First-principles data

[r2SCAN + SOC] BiScO3 (space group Pnma), electrons: Seebeck coefficient α for a doping density of 1e+18/cm³ at 300 K = -658 uV/K, Seebeck coefficient α for a doping density of 1e+19/cm³ at 300 K = -461 uV/K, Seebeck coefficient α for a doping density of 1e+20/cm³ at 300 K = -273 uV/K, Seebeck coefficient α for a doping density of 1e+21/cm³ at 300 K = -114 uV/K
[r2SCAN + SOC] YHfF7 (space group P21, #4), conduction electrons: Seebeck coefficient α for a doping density of 1e+18/cm³ at 300 K = -632 uV/K, Seebeck coefficient α for a doping density of 1e+19/cm³ at 300 K = -434 uV/K, Seebeck coefficient α for a doping density of 1e+20/cm³ at 300 K = -242 uV/K, Seebeck coefficient α for a doping density of 1e+21/cm³ at 300 K = -88 uV/K